compound  symmetry  system  functional  remark  γ_surf [J/m²]
Ta3C2 (0001)  R-3c  film thickness 9.9 Å  PET-OMat-S (machine-learned potential)  -  3.22
TaYN2O (110)  Pmc2_1  film thickness 6.3 Å  GGA-PBEsol  -  1.39
SnPt3 (0001)  P6_3/mmc  film thickness 4.6 Å  r²SCAN  -  1.20
Hf2Ti3Ge4  P21/c  (010) surface, 10.3 Å film  optB88-vdW  doubtful: it includes the strain energy of another functional's geometry  2.14
Co3Fe2 (0001)  R-3m  film thickness 12.1 Å  DFT-LDA  -  3.24
ordered InAs0.2Sb0.8 (010)  Cm  film thickness 9.1 Å  GGA-PBEsol  -  0.43
Sr2ZnNBi (010)  P2_1/m  film thickness 4.2 Å  PET-MAD-S 1.6+D3(BJ) (machine-learned potential)  -  0.75
Al4RhYGe2 (11-20)  R-3m  film thickness 6.1 Å  optB88-vdW  doubtful: it includes the strain energy of another functional's geometry  1.34
In2AuBa8 (001)  C2/m  film thickness 7.6 Å  GGA-PBEsol  -  0.51
FeTi2 (110)  I4/mmm  film thickness 8.3 Å  EAM (force field)  -  1.62
LaAg2Sn2  I4/mmm  (100) surface, 6.8 Å film  HSE12  doubtful: it includes the strain energy of another functional's geometry  1.08
ScMnGe  I4/mmm  (001) surface, 6.7 Å film  DFT-LDA  doubtful: it includes the strain energy of another functional's geometry  1.01
ZnNaKO2 (010)  C2/c  film thickness 9.6 Å  PBEsol+U  doubtful: it includes the strain energy of another functional's geometry  0.69
Ba2CdAsBi (110)  Cmc2_1  film thickness 18.3 Å  PET-OMAD-S (machine-learned potential)  -  0.57
RuCoNi2  R-3m  (10-10) surface, 6.6 Å film  r²SCAN  doubtful: it includes the strain energy of another functional's geometry  2.45
Ir2HfSc (110)  P4/mmm  film thickness 6.6 Å  r2SCAN+SOC  doubtful: it includes the strain energy of another functional's geometry  2.00
CuZr6Te2 (10-10)  P-62m  film thickness 19.7 Å  optPBE-vdW  doubtful: it includes the strain energy of another functional's geometry  1.33
Ta3WMo  C2/m  (010) surface, 6.8 Å film  HSE  doubtful: it includes the strain energy of another functional's geometry  3.08
GaNi2AgF8 (010)  Cmmm  film thickness 10.1 Å  HSE  -  0.26
Al2Pd4YCa (11-20)  P-6m2  film thickness 4.3 Å  mBEEF  doubtful: it includes the strain energy of another functional's geometry  1.20
GaPd6Ca2 (001)  C2/m  film thickness 11.7 Å  GGA-PBEsol  -  1.12
RuNi2Cu  P-6m2  (11-20) surface, 3.8 Å film  SevenNet-l3i5 (machine-learned potential)  -  2.06
Bi2AuSb (10-10)  R-3m  film thickness 6.2 Å  GGA-PBEsol  -  0.47
Ga3InCu (010)  P2_1/m  film thickness 3.9 Å  PET-OMat-S (machine-learned potential)  -  0.59